Calculated properties

With DFT-HSE06, we obtain for substitutional H on the Ge site (H_Ge) in zinc blende GeSi an ε(0/−1) − Ev of 0.39 eV and an Ec − ε(0/−1) of 0.70 eV. With G0W0@r²SCAN + r²SCAN relaxation energies, we obtain for substitutional Ni on the Hf site (Ni_Hf) in monoclinic HfO2 (remark: less sure for a partly filled d or f shell; a charge may not be stable; an unsure finite-size correction; the host's gap may be too narrow; not converged with the cell's size; not checked against measurements) an ε(−3/−4) − Ev of 6.08 eV. Calculations on substitutional Ga on the Hf site (Ga_Hf) in ZrHfO4 in P21, #4 (atomically ordered alloy) with DD-RSH-CAM (remark: this method missed its lab check) yield an ε(+1/−1) − Ev of 1.95 eV and an Ec − ε(+1/−1) of 4.79 eV. With dielectric-dependent range-separated hybrid r²SCAN, we obtain for P on Se's site in free-standing monolayer SnSe (puckered) (remark: depends on the cell's size; such values missed their lab check) an ε(+1/0) − Ev of 0.50 eV, an Ec − ε(+1/0) of 1.69 eV and a Fermi-level position of the +1/0 charge-state transition, with the vacuum level as zero of -4.58 eV. Calculations on Mn at an interstitial site (Mn_i) in wurtzite AlN in P63mc, #186 with r²SCAN with HSE06 band edges (remark: a lower state may be missing; less sure for a partly filled d or f shell; the host's gap may be too narrow) yield an ε(+2/+1) − Ev of 2.61 eV, an Ec − ε(+2/+1) of 2.99 eV, an ε(+1/0) − Ev of 4.68 eV, an Ec − ε(+1/0) of 0.92 eV, an ε(0/−1) − Ev of 5.07 eV and an Ec − ε(0/−1) of 0.53 eV. Calculations on the S interstitial embedded within the layer of free-standing single-layer Janus 2H-MoSSe with r²SCAN+rVV10 (remark: the same atoms are lower as another defect; such values missed their lab check) yield an ε(+2/+1) − Ev of -0.37 eV, an Ec − ε(+2/+1) of 2.04 eV, a Fermi-level position of the +2/+1 charge-state transition, with the vacuum level as zero of -6.25 eV, an ε(+1/0) − Ev of 0.34 eV, an Ec − ε(+1/0) of 1.33 eV and a Fermi-level position of the +1/0 charge-state transition, with the vacuum level as zero of -5.54 eV. Calculations on substitutional Cu on the Mg site (Cu_Mg) in MgO in Fm-3m, #225 (most stable geometry for each charge state) with DFT-HSE06 (remark: not checked against measurements) yield an ε(0/−1) − Ev of 3.80 eV, a pressure coefficient of ε(0/-1) − EV of 27 meV/GPa and a shift per unit pressure of the (0/-1) trap depth measured from the conduction band edge, EC − ET of 37 meV/GPa. With r²SCAN+rVV10 + SOC, we obtain for the Ta_Mo-V_S defect pair in a free-standing 2H-MoS2 monolayer (remark: such values missed their lab check) an ε(+1/0) − Ev of -0.29 eV, an Ec − ε(+1/0) of 2.02 eV, a Fermi-level position of the +1/0 charge-state transition, with the vacuum level as zero of -6.41 eV, an ε(0/−1) − Ev of 0.61 eV, an Ec − ε(0/−1) of 1.12 eV and a Fermi-level position of the 0/-1 charge-state transition, with the vacuum level as zero of -5.52 eV. Calculations on substitutional Si on the F site (Si_F) in rutile MgF2 with DD-RSH-CAM (remark: a charge may not be stable; the host's gap may be too wide) yield an ε(+3/+2) − Ev of 8.91 eV, an Ec − ε(+3/+2) of 5.29 eV, an ε(+2/+1) − Ev of 9.12 eV and an Ec − ε(+2/+1) of 5.09 eV. With DD-RSH-CAM, we obtain for Cr on Ta's site in B-Ta2O5 in C2/c (remark: less sure for a partly filled d or f shell; this method missed its lab check) an ε(+1/0) − Ev of 0.32 eV, an Ec − ε(+1/0) of 5.33 eV, an ε(0/−1) − Ev of 1.27 eV, an Ec − ε(0/−1) of 4.38 eV, an ε(−1/−2) − Ev of 2.37 eV and an Ec − ε(−1/−2) of 3.29 eV. Calculations on substitutional Ge on the Zn site (Ge_Zn) in ordered inverse spinel SnZn2O4 in P4122, #91 (substitutional site 4a, coordination number 6 with O ligands, mean bond length at the site 2.13 Å) with HSE06 + a hydrogenic model with r²SCAN's band mass (remark: a lower state may be missing; the host's gap may be too narrow) yield an ε(+2/+1) − Ev of 3.22 eV, an Ec − ε(+2/+1) of 0.11 eV, an ε(+1/0) − Ev of 3.30 eV and an Ec − ε(+1/0) of 0.03 eV. With DD-r²SCAN, we obtain for the N-vacancy pair (N_Si–Vac_Si) in diamond cubic Si in Fd-3m, #227 (total magnetic moment 0 μB for q = +1 and 1 μB for q = 0) an ε(+1/0) − Ev of 0.18 eV and an Ec − ε(+1/0) of 0.97 eV. With G0W0@r²SCAN + r²SCAN relaxation energies, we obtain for Pd at an interstitial site (Pd_i) in α-Al2O3 (remark: a lower state may be missing; less sure for a partly filled d or f shell; the host's gap may be too narrow; not converged with the cell's size; not checked against measurements) an ε(+1/0) − Ev of 4.92 eV and an ε(0/−2) − Ev of 7.79 eV. Calculations on a substitutional Hf dopant (Hf_Ge) in diamond-cubic Ge in Fd-3m, #227 with r²SCAN with HSE06 band edges (remark: an unsure finite-size correction; spin-orbit coupling matters here, and is left out; less sure for a partly filled d or f shell; a charge may not be stable; this method missed its lab check) yield an ε(0/−1) − Ev of 0.74 eV and an Ec − ε(0/−1) of 0.02 eV. Calculations on substitutional As on the O site (As_O) in rutile SnO2 with DD-RSH-CAM (remark: a lower state may be missing; the host's gap may be too wide; this method missed its lab check) yield an ε(+3/+1) − Ev of 3.51 eV, an Ec − ε(+3/+1) of 0.64 eV, an ε(+1/0) − Ev of 3.59 eV, an Ec − ε(+1/0) of 0.55 eV, an ε(0/−1) − Ev of 4.02 eV and an Ec − ε(0/−1) of 0.12 eV. Calculations on N on O's site in amorphous Ga2O3 (at an O site originally bonded to Ga at 1.85 Å, Ga at 1.85 Å, Ga at 1.96 Å) with DFT-HSE06 (remark: a learned potential made the glass; not checked against measurements, and a related check on crystals missed; one site in one model) yield an ε(+1/−1) − Ev of 2.30 eV.